Compound  Space group  Case  Functional  Volume [Å3/atom]
RbPbI2Br  Pmmm, orthorhombic  1.5 GPa  optB88-vdW  41